a-InGaZnO4 at a low density of 4.75 g/cm³, O atom (bonded to 1 In, 1 Ga and 1 Zn; 3.01 Å from the defect) at an O vacancy (charge 0; the missing O was bonded to 1 In, 1 Ga and 1 Zn; nearest metals Ga at 1.5 Å, In at 1.9 Å, Zn at 2.2 Å, Ga at 3.3 Å and Ga at 3.4 Å) by LAK on r2SCAN geometries (remark: such values missed their lab check; a learned potential made the glass) → ¹⁷O C_Q 4.50 MHz
amorphous In-Ga-Zn oxide (In:Ga:Zn = 10:1:1), O atom (bonded to 3 In and 1 Ga; to 2 In and 1 Ga without the defect; 1.96 Å from the defect) at interstitial H (charge -1; as a hydroxyl; nearest metals In at 2.4 Å, In at 2.5 Å, In at 2.5 Å, In at 2.6 Å and In at 3.1 Å) by LAK on r2SCAN geometries (remark: such values missed their lab check; a learned potential made the glass; it may ionize in a larger cell; metals trap two of the electrons, and in HSE06 such forms are almost never as stable as charge +1; includes a lasting rearrangement of the glass) → ¹⁷O C_Q -1.58 MHz
amorphous In-Ga-Zn-O (In:Ga:Zn = 1:1:2), O atom (bonded to 1 In, 1 Ga and 1 Zn; 3.26 Å from the defect) at an O vacancy holding one H (charge +1; as H on metal; the missing O was bonded to 2 Ga and 1 Zn; nearest metals Ga at 1.8 Å, Ga at 2.1 Å, Ga at 3.2 Å, Zn at 3.4 Å and Zn at 3.4 Å) by r²SCAN (remark: such values missed their lab check; a learned potential made the glass; includes a lasting rearrangement of the glass) → ¹⁷O C_Q 5.01 MHz, quadrupolar asymmetry parameter η_Q 0.44
amorphous In-Ga-Zn oxide (In:Ga:Zn = 2:1:2), O atom (bonded to 3 In and 1 Zn at 2.04 to 2.23 Å), defect-free, quenched sample 2 by r²SCAN (remark: such values missed their lab check; a learned potential made the glass) → ¹⁷O C_Q 2.90 MHz, quadrupolar asymmetry parameter η_Q 0.20
amorphous In-Ga-O with In:Ga = 1:5, O atom (bonded to 1 In and 2 Ga; 3.33 Å from the defect) at an O vacancy (charge 0; the missing O was bonded to 1 In and 2 Ga; nearest metals In at 1.5 Å, Ga at 1.8 Å, Ga at 2.5 Å, Ga at 3.4 Å and Ga at 3.7 Å) by HSE06 on r2SCAN geometries (remark: such values missed their lab check; a learned potential made the glass) → ¹⁷O C_Q 5.51 MHz
amorphous In-Ga-Zn oxide (In:Ga:Zn = 2:2:1), O atom (bonded to 3 Ga at 1.88 to 1.95 Å), defect-free, quenched sample 7 by r²SCAN (remark: such values missed their lab check; a learned potential made the glass) → ¹⁷O C_Q 6.27 MHz, quadrupolar asymmetry parameter η_Q 0.33
amorphous In-Ga-Zn oxide (In:Ga:Zn = 3:1:1), O atom (bonded to 1 In, 1 Ga and 1 Zn; 2.85 Å from the defect) at an O vacancy holding two H (charge +2; as one H on metal and a hydroxyl; the missing O was bonded to 1 In and 3 Zn; nearest metals In at 2.0 Å, Zn at 2.1 Å, Zn at 2.3 Å, Zn at 2.8 Å and Zn at 3.1 Å) by LAK on r2SCAN geometries (remark: such values missed their lab check; a learned potential made the glass) → ¹⁷O C_Q 3.92 MHz
amorphous In-Ga-Zn oxide (In:Ga:Zn = 1:2:1), O atom (bonded to 2 In and 1 Zn; 2.78 Å from the defect) at an O vacancy holding two H (charge 0; as two H on metals; the missing O was bonded to 1 Ga and 3 Zn; nearest metals Zn at 1.7 Å, Zn at 1.9 Å, Zn at 1.9 Å, Ga at 2.4 Å and In at 3.5 Å) by LAK on r2SCAN geometries (remark: such values missed their lab check; a learned potential made the glass; includes a lasting rearrangement of the glass) → ¹⁷O C_Q 5.07 MHz
amorphous In-Ga-Zn-O (In:Ga:Zn = 2:1:1), O atom (bonded to 1 In and 3 Zn at 2.00 to 2.11 Å), defect-free, quenched sample 3 by LAK on r2SCAN geometries (remark: such values missed their lab check; a learned potential made the glass; the sign means little, as η is near 1) → ¹⁷O C_Q -2.46 MHz
non-crystalline Ga2O3, O atom (bonded to 3 Ga; 3.66 Å from the defect) at interstitial H (charge -1; as a hydroxyl; nearest metals Ga at 2.4 Å, Ga at 2.5 Å, Ga at 2.5 Å, Ga at 2.6 Å and Ga at 2.7 Å) by LAK on r2SCAN geometries (remark: such values missed their lab check; a learned potential made the glass; metals trap two of the electrons, and in HSE06 such forms are almost never as stable as charge +1; includes a lasting rearrangement of the glass) → ¹⁷O C_Q 5.78 MHz
amorphous In-Ga-O with In:Ga = 3:1, O atom (bonded to 4 In; 2.58 Å from the defect) at interstitial H (charge -1; as H on metal; nearest metals In at 1.8 Å, In at 2.2 Å, In at 2.5 Å, In at 3.0 Å and In at 3.1 Å) by r²SCAN (remark: such values missed their lab check; a learned potential made the glass; usually not the lowest form at this charge) → ¹⁷O C_Q 3.08 MHz, quadrupolar asymmetry parameter η_Q 0.65
amorphous In-Ga-Zn-O (In:Ga:Zn = 5:1:3), O atom (bonded to 2 In, 1 Ga and 1 Zn; 3.12 Å from the defect) at an O vacancy (charge 0; the missing O was bonded to 2 In and 2 Zn; nearest metals Zn at 1.7 Å, Zn at 1.8 Å, In at 2.4 Å, In at 2.7 Å and Zn at 2.7 Å) by LAK on r2SCAN geometries (remark: such values missed their lab check; a learned potential made the glass) → ¹⁷O C_Q -3.38 MHz
amorphous In-Ga-Zn oxide (In:Ga:Zn = 5:1:6), O atom (bonded to 3 In; 2.72 Å from the defect) at an O vacancy (charge 0; the missing O was bonded to 2 In and 2 Zn; nearest metals Zn at 1.7 Å, In at 1.8 Å, In at 2.0 Å, Zn at 2.4 Å and Zn at 3.1 Å) by HSE06 on r2SCAN geometries (remark: such values missed their lab check; a learned potential made the glass) → ¹⁷O C_Q -3.05 MHz
amorphous In-Ga-Zn oxide (In:Ga:Zn = 3:1:2), O atom (bonded to 1 In and 2 Ga; 2.79 Å from the defect) at an O vacancy holding one H (charge +1; as H on metal; the missing O was bonded to 2 In, 1 Ga and 1 Zn; nearest metals In at 2.0 Å, In at 2.2 Å, Ga at 2.3 Å, Zn at 2.9 Å and Ga at 3.3 Å) by r²SCAN (remark: such values missed their lab check; a learned potential made the glass) → ¹⁷O C_Q 5.32 MHz, quadrupolar asymmetry parameter η_Q 0.55
amorphous Ga-Zn oxide (Ga:Zn = 1:1), O atom (bonded to 2 Ga and 1 Zn; 2.65 Å from the defect) at an O vacancy (charge 0; the missing O was bonded to 1 Ga and 2 Zn; nearest metals Ga at 1.4 Å, Zn at 1.6 Å, Zn at 2.2 Å, Ga at 3.1 Å and Ga at 3.5 Å) by HSE06 on r2SCAN geometries (remark: such values missed their lab check; a learned potential made the glass) → ¹⁷O C_Q 5.40 MHz
amorphous In-Ga-Zn-O (In:Ga:Zn = 1:3:6), O atom (bonded to 4 Zn; 3.21 Å from the defect) at interstitial H (charge +1; as a hydroxyl; nearest metals Zn at 2.2 Å, Zn at 2.4 Å, Zn at 2.4 Å, Ga at 2.6 Å and Zn at 2.8 Å) by HSE06 on r2SCAN geometries (remark: such values missed their lab check; a learned potential made the glass; includes a lasting rearrangement of the glass; the sign means little, as η is near 1) → ¹⁷O C_Q 2.30 MHz